PET-OMat-S (machine-learned potential) gives Ga7AlAs8 (space group P-4m2) a ΔH_f of -0.35 eV atom⁻¹.
vdW-DF2 gives IrNiGeSi (space group Pmn21) (remark: doubtful: it includes the strain energy of another functional's geometry) a ΔH_f of -0.08 eV atom⁻¹.
SevenNet-0 (machine-learned potential) gives orthorhombic Co2HfNbSi2 (space group Pmc2_1, no. 26) a ΔH_f of -0.81 eV atom⁻¹.
PET-MAD-S 1.6 (machine-learned potential) gives hexagonal NbS4W (space group P-6m2, no. 187) (remark: doubtful: it includes the strain energy of another functional's geometry) a ΔH_f of -1.07 eV atom⁻¹.
PET-MAD-S 1.6+D3(BJ) (machine-learned potential) predicts that orthorhombic Cd5Hg2SeTe6 (space group Imm2, no. 44) has a ΔH_f of -0.46 eV atom⁻¹.
LDA predicts that rhombohedral Co3Pd3Sn2 (space group R3m, no. 160) has a ΔH_f of -0.11 eV atom⁻¹.
PBE+D3(BJ) predicts that hexagonal lanthanum oxide has a ΔH_f of -3.49 eV atom⁻¹. As measured, it has a formation enthalpy of -1790 kJ/mol (A-type hexagonal, 298 K).
r2SCAN gives tetragonal BiKMg (space group P4/nmm, no. 129) a ΔH_f of -0.63 eV atom⁻¹.
vdW-DF-C09 gives orthorhombic MoS8VW2 (space group Pmm2, no. 25) (remark: doubtful: it includes the strain energy of another functional's geometry) a ΔH_f of -1.23 eV atom⁻¹.
MACE-MPA-0 (machine-learned potential) gives monoclinic NbS5Ta (space group Cm, no. 8) a ΔH_f of -0.64 eV atom⁻¹.
PBE gives Sc5AlN6 (space group C2/m) (remark: doubtful: it includes the strain energy of another functional's geometry) a ΔH_f of -1.82 eV atom⁻¹.
PBE gives monoclinic Ge6Si5Sn (space group C2, no. 5) (remark: doubtful: it includes the strain energy of another functional's geometry) a ΔH_f of 0.06 eV atom⁻¹.
rSCAN predicts that monoclinic In4S2SeTe (space group Pm, no. 6) (remark: doubtful: it includes the strain energy of another functional's geometry) has a ΔH_f of -0.58 eV atom⁻¹.
optB88-vdW gives orthorhombic PbSi3 (space group Fmm2, no. 42) a ΔH_f of 0.38 eV atom⁻¹.
AM05 predicts that tetragonal CCr2HfN2 (space group I4/mmm, no. 139) (remark: not the ground state; doubtful: it includes the strain energy of another functional's geometry) has a ΔH_f of -0.66 eV atom⁻¹.
revPBE gives In2GaSb3 (space group Imm2) (remark: doubtful: it includes the strain energy of another functional's geometry) a ΔH_f of -0.16 eV atom⁻¹.
SevenNet-0 (machine-learned potential) gives rhombohedral MgS4Zn3 (space group R3m, no. 160) a ΔH_f of -0.96 eV atom⁻¹.
PET-MAD-S 1.6 (machine-learned potential) gives InGa5N6 (space group P3m1) a ΔH_f of -0.54 eV atom⁻¹.
PET-OMat-S (machine-learned potential) predicts that orthorhombic Cu2Pt (space group Immm, no. 71) has a ΔH_f of -0.12 eV atom⁻¹.
MACE-MPA-0+D3(BJ) (machine-learned potential) predicts that MgZnO2 (space group R3m) has a ΔH_f of -2.20 eV atom⁻¹.
PBEsol predicts that tetragonal HfN2Zr (space group P4/nmm, no. 129) (remark: doubtful: it includes the strain energy of another functional's geometry) has a ΔH_f of -1.96 eV atom⁻¹.
rVV10 predicts that WMoTe4 (space group P21/m) has a ΔH_f of -0.09 eV atom⁻¹.
SevenNet-l3i5 (machine-learned potential) gives rhombohedral titanium aluminide (space group R-3m, no. 166) a ΔH_f of -0.29 eV atom⁻¹. Experimentally, TiAl (P4/mmm) has a formation enthalpy of -75.32 kJ/mol, or -0.3903 eV/atom.
LAK gives monoclinic Bi2Mg2O7 (space group C2/m, no. 12) a ΔH_f of -1.54 eV atom⁻¹.